* cubic ordered Mg0.25Zn0.75Se (P-43m), Sr substituting for Mg, alloy with ordered site occupancies, growth conditions best suited to forming the defect, μ_Sr − μ_Sr(elemental) = -3.01 eV, μ_Mg − μ_Mg(elemental) = -1.24 eV: r2SCAN with HSE06 band edges (remark: not converged with the cell's size; not checked against measurements) formation energy with Fermi level at valence band top (charge +2) 1.71 eV, formation energy with Fermi level at valence band top (charge +1) 1.59 eV, formation energy with Fermi level at valence band top (charge 0) 1.65 eV, formation energy with Fermi level in mid gap 1.65 eV
* rhombohedral TiBaO3, Ce substituting for Ti, dopant-favourable growth limit, (Δμ_Ce, Δμ_Ti) = (-4.41, -4.32) eV with respect to the elements: r2SCAN with HSE06 band edges (remark: not checked against measurements) formation energy with Fermi level at valence band top (charge 0) 0.60 eV, formation energy with Fermi level in mid gap 0.60 eV
* zinc-blende BP (F-43m), interstitial Pd, in the growth that favours it most, with chemical potentials relative to the elements of -0.45 eV for Pd: r2SCAN with HSE06 band edges (remark: a lower state may be missing; the defect may not keep this charge in a larger cell; an unsure finite-size correction; not checked against measurements) formation energy with Fermi level at valence band top (charge +2) 5.85 eV
* MgZnO2 (Pmc21), Au on Mg's site, an ordered alloy, in the growth that favours it most, with chemical potentials relative to the elements of 0 eV for Au and -4.85 eV for Mg: r2SCAN with HSE06 band edges (remark: not converged with the cell's size; the host itself is unstable; the chemical potentials are unsure; not checked against measurements) formation energy with Fermi level at valence band top (charge +2) 0.60 eV
* zeta-Nb2O5, Co at an interstitial site, at the chemical-potential limit giving the lowest formation energy, Δμ(Co) = 0 eV (elemental reference): r2SCAN with HSE06 band edges (remark: a lower state may be missing; not checked against measurements) formation energy with Fermi level at valence band top (charge +4) -9.13 eV, formation energy with Fermi level at valence band top (charge +3) -8.05 eV, formation energy with Fermi level at valence band top (charge +2) -5.63 eV, formation energy with Fermi level at valence band top (charge +1) -2.64 eV, formation energy with Fermi level in mid gap -1.96 eV
* sphalerite ZnTe, Fe at an interstitial site, at the chemical-potential limit giving the lowest formation energy, Δμ(Fe) = 0 eV (elemental reference): r2SCAN+rVV10 with HSE06 band edges (remark: a lower state may be missing; not checked against measurements) formation energy with Fermi level at valence band top (charge +2) 1.09 eV, formation energy with Fermi level at valence band top (charge +1) 1.27 eV, formation energy with Fermi level at valence band top (charge -2) 7.90 eV, formation energy with Fermi level in mid gap 2.43 eV
* cubic ordered ZnSe0.25S0.75 (P-43m), Ir substituting for Zn, alloy with ordered site occupancies, growth conditions best suited to forming the defect, μ_Ir − μ_Ir(elemental) = 0 eV, μ_Zn − μ_Zn(elemental) = -1.08 eV: r2SCAN with HSE06 band edges (remark: an unsure finite-size correction; not checked against measurements) formation energy with Fermi level at valence band top (charge +3) 1.18 eV
* MgAl2O4 spinel (Fd-3m), Na on Al's site, with the pure elements as reservoirs: HSE06 (remark: not checked against measurements) formation energy with Fermi level at valence band top (charge +1) 9.50 eV, formation energy with Fermi level at valence band top (charge 0) 9.95 eV
* Al8SbAs7 (F-43m), Bi on Sb's site, an ordered alloy, with chemical potentials relative to the elements of 0 eV for Bi and 0 eV for Sb: r2SCAN with HSE06 band edges (remark: not checked against measurements) formation energy with Fermi level at valence band top (charge 0) 0.77 eV, formation energy with Fermi level in mid gap 0.77 eV
* Ga7AlAs8 (F-43m), Ag on Al's site, an ordered alloy, in the growth that favours it most, with chemical potentials relative to the elements of 0 eV for Ag and -1.25 eV for Al: r2SCAN with HSE06 band edges (remark: not checked against measurements) formation energy with Fermi level at valence band top (charge -1) 2.04 eV, formation energy with Fermi level at valence band top (charge -2) 2.96 eV, formation energy with Fermi level in mid gap 1.30 eV
* cubic ordered Ga0.75Al0.25P (P-43m), Pd substituting for Al, ordered structure, atoms exchanged with the bulk elements: HSE06 (remark: a hybrid suits this metal reservoir poorly; not checked against measurements) formation energy with Fermi level at valence band top (charge -3) 7.24 eV
* tetragonal ordered Mg0.5Zn0.5Se (P-4m2), Si at an interstitial site, atomically ordered alloy, growth limit most favourable to defect formation, silicon chemical potential of 0 eV measured from the element: r2SCAN+rVV10 with HSE06 band edges (remark: a lower state may be missing; the guest may have taken a host atom's site; an unsure finite-size correction; not checked against measurements) formation energy with Fermi level at valence band top (charge +4) -0.92 eV
* cubic ordered In0.25Al0.75P (P-43m), Au substituting for In, alloy with ordered site occupancies, growth conditions best suited to forming the defect, μ_Au − μ_Au(elemental) = -0.06 eV, μ_In − μ_In(elemental) = -0.5 eV: r2SCAN with HSE06 band edges (remark: not checked against measurements) formation energy with Fermi level at valence band top (charge +1) 1.61 eV, formation energy with Fermi level at valence band top (charge 0) 1.97 eV, formation energy with Fermi level at valence band top (charge -1) 3.00 eV, formation energy with Fermi level at valence band top (charge -2) 4.47 eV, formation energy with Fermi level in mid gap 1.80 eV
* tetragonal ZrO2, Li substituting for Zr, dopant-favourable growth limit, (Δμ_Li, Δμ_Zr) = (-2.75, -8.96) eV with respect to the elements: r2SCAN with HSE06 band edges (remark: not checked against measurements) formation energy with Fermi level at valence band top (charge +3) 0.49 eV, formation energy with Fermi level at valence band top (charge +2) 1.37 eV
* tetragonal ordered Ga0.5Al0.5Sb (P-4m2), Y substituting for Ga, alloy with ordered site occupancies, growth conditions best suited to forming the defect, μ_Y − μ_Y(elemental) = -2.4 eV, μ_Ga − μ_Ga(elemental) = 0 eV: r2SCAN+rVV10 with HSE06 band edges (remark: not checked against measurements) formation energy with Fermi level at valence band top (charge +2) 2.85 eV, formation energy with Fermi level at valence band top (charge 0) 2.15 eV, formation energy with Fermi level at valence band top (charge -2) 5.26 eV, formation energy with Fermi level in mid gap 2.15 eV
* cristobalite-like GeSe2 (I-42d), Ni substituting for Ge, dopant-favourable growth limit, (Δμ_Ni, Δμ_Ge) = (-0.5, -0.33) eV with respect to the elements: r2SCAN+rVV10 with HSE06 band edges (remark: the defect may not keep this charge in a larger cell; not checked against measurements) formation energy with Fermi level at valence band top (charge +2) 1.70 eV
* zinc-blende GaP (F-43m), Ba substituting for Ga, for atomic reservoirs at Δμ(Ba) = 0 eV and Δμ(Ga) = 0 eV, zero being the pure element: r2SCAN with HSE06 band edges (remark: not converged with the cell's size; not checked against measurements) formation energy with Fermi level at valence band top (charge +1) 1.89 eV, formation energy with Fermi level at valence band top (charge 0) 2.33 eV, formation energy with Fermi level at valence band top (charge -1) 3.45 eV, formation energy with Fermi level in mid gap 2.32 eV
* ordered Hf0.5Zr0.5O2 (Cmmm), Li substituting for Zr, dopant-favourable growth limit, (Δμ_Li, Δμ_Zr) = (-2.77, -9.04) eV with respect to the elements: r2SCAN with HSE06 band edges (remark: the host itself is unstable; the chemical potentials are unsure; not checked against measurements) formation energy with Fermi level at valence band top (charge +2) 3.31 eV, formation energy with Fermi level at valence band top (charge +1) 4.20 eV, formation energy with Fermi level at valence band top (charge 0) 5.31 eV, formation energy with Fermi level at valence band top (charge -1) 6.62 eV, formation energy with Fermi level at valence band top (charge -3) 8.43 eV, formation energy with Fermi level in mid gap 0.48 eV
* 3R-MoS2, Ag substituting for Mo, dopant-favourable growth limit, (Δμ_Ag, Δμ_Mo) = (-0.12, -2.82) eV with respect to the elements: r2SCAN+rVV10 with HSE06 band edges (remark: the defect may not keep this charge in a larger cell; not checked against measurements) formation energy with Fermi level at valence band top (charge +2) 4.66 eV
* wurtzite InN, Ar at an interstitial site, at the chemical-potential limit giving the lowest formation energy, Δμ(Ar) = 0 eV (elemental reference): r2SCAN with HSE06 band edges (remark: an unsure finite-size correction; a lower state may be missing; not checked against measurements) formation energy with Fermi level at valence band top (charge 0) 6.19 eV, formation energy with Fermi level in mid gap 6.19 eV
* cubic CaF2 (Fm-3m), P substituting for Ca, dopant-favourable growth limit, (Δμ_P, Δμ_Ca) = (0, -5.93) eV with respect to the elements: r2SCAN with HSE06 band edges (remark: not checked against measurements) formation energy with Fermi level at valence band top (charge +1) -1.90 eV, formation energy with Fermi level in mid gap 2.82 eV
* orthorhombic Si2CN4 (Aea2), Re substituting for Si, μ_i = μ_i(pure element) for every species: HSE06 (remark: a hybrid suits this metal reservoir poorly; not checked against measurements) formation energy with Fermi level at valence band top (charge -3) 18.81 eV
* luzonite-type Ga0.75Al0.25As, Mg substituting for Al, alloy with ordered site occupancies, growth conditions best suited to forming the defect, μ_Mg − μ_Mg(elemental) = -1.28 eV, μ_Al − μ_Al(elemental) = -1.19 eV: r2SCAN with HSE06 band edges + a hydrogenic model with r2SCAN's band mass (remark: not checked against measurements) formation energy with Fermi level at valence band top (charge 0) 1.18 eV
* tetragonal ordered In0.5Al0.5P (P-4m2), Ag substituting for In, dopant-favourable growth limit, (Δμ_Ag, Δμ_In) = (0, -0.68) eV with respect to the elements: r2SCAN with HSE06 band edges (remark: not checked against measurements) formation energy with Fermi level at valence band top (charge 0) 2.05 eV, formation energy with Fermi level at valence band top (charge -2) 3.82 eV
* zinc-blende ZnS (F-43m), H at an interstitial site, at the chemical-potential limit giving the lowest formation energy, Δμ(H) = -0.71 eV (elemental reference): r2SCAN with HSE06 band edges (remark: not checked against measurements) formation energy with Fermi level at valence band top (charge +1) 0.45 eV, formation energy with Fermi level at valence band top (charge 0) 3.04 eV, formation energy with Fermi level at valence band top (charge -1) 4.76 eV, formation energy with Fermi level in mid gap 2.14 eV
* ordered inverse spinel SnZn2O4 (P4_122), Ni substituting for Zn, Wyckoff site 4a, coordination number 6 with O ligands, mean distance 2.13 Å, optimal growth conditions for this dopant, elemental-referenced chemical potentials -1.42 eV (Ni) and -2.18 eV (Zn): r2SCAN with HSE06 band edges (remark: not checked against measurements) formation energy with Fermi level at valence band top (charge +2) -2.48 eV, formation energy with Fermi level at valence band top (charge +1) -1.51 eV, formation energy with Fermi level at valence band top (charge 0) -0.06 eV
* rhombohedral NbLiO3 (R3c), Sn substituting for Nb, dopant-favourable growth limit, (Δμ_Sn, Δμ_Nb) = (-3.41, -7.72) eV with respect to the elements: r2SCAN with HSE06 band edges (remark: not checked against measurements) formation energy with Fermi level at valence band top (charge +2) -0.10 eV, formation energy with Fermi level at valence band top (charge +1) 0.88 eV
* rhombohedral Bi2Se3 (R-3m), Ga substituting for Bi, dopant-favourable growth limit, (Δμ_Ga, Δμ_Bi) = (-1.24, -0.6) eV with respect to the elements: r2SCAN+rVV10 with HSE06 band edges (remark: the defect may not keep this charge in a larger cell; not checked against measurements) formation energy with Fermi level at valence band top (charge -1) 1.88 eV
* GaAl3P4 (P-43m), Ni on Al's site, an ordered alloy, in the growth that favours it most, with chemical potentials relative to the elements of -0.66 eV for Ni and -1.19 eV for Al: r2SCAN with HSE06 band edges (remark: the defect may not keep this charge in a larger cell; not checked against measurements) formation energy with Fermi level at valence band top (charge +3) 2.81 eV, formation energy with Fermi level at valence band top (charge +2) 2.15 eV
* orthorhombic GeAsSe (Pnna), O at an interstitial site, at the chemical-potential limit giving the lowest formation energy, Δμ(O) = -2.69 eV (elemental reference): r2SCAN+rVV10 with HSE06 band edges (remark: a lower state may be missing; the guest may have taken a host atom's site; not checked against measurements) formation energy with Fermi level at valence band top (charge +2) 0.97 eV
* HfSiO4 (I41/amd), Rh on Si's site, with the pure elements as reservoirs: HSE06 (remark: a hybrid suits this metal reservoir poorly; not checked against measurements) formation energy with Fermi level at valence band top (charge -3) 22.95 eV, formation energy with Fermi level at valence band top (charge -4) 28.79 eV
* PbZrO3 (Pbam), Bi on Pb's site, on the 4h site with 8 O neighbours at a mean 2.73 Å, in the growth that favours it most, with chemical potentials relative to the elements of 0 eV for Bi and -0.35 eV for Pb: r2SCAN with HSE06 band edges (remark: not checked against measurements) formation energy with Fermi level at valence band top (charge +3) -2.54 eV, formation energy with Fermi level at valence band top (charge +1) -1.93 eV, formation energy with Fermi level at valence band top (charge -1) 4.61 eV, formation energy with Fermi level at valence band top (charge -2) 8.07 eV, formation energy with Fermi level at valence band top (charge -3) 11.28 eV, formation energy with Fermi level in mid gap 0.00 eV